DFT results

MACE-MPA-0 (machine-learned potential) predicts that the (100) facet of GdPt2Si2 (P4/nmm) (4.2 Å film) has a surface formation energy of 1.23 J/m².
TM predicts that the (100) facet of Pt2NiZn (I4/mmm) (5.8 Å film) (remark: doubtful: it includes the strain energy of another functional's geometry) has a surface formation energy of 2.39 J/m².
HSE12 gives the (110) facet of Rh2NiSn (Fm-3m) (6.5 Å film) (remark: doubtful: it includes the strain energy of another functional's geometry) a surface formation energy of 0.89 J/m².
HSE06 gives the (110) facet of VRuRhZn (F-43m) (4.2 Å film) (remark: doubtful: it includes the strain energy of another functional's geometry) a surface formation energy of 2.35 J/m².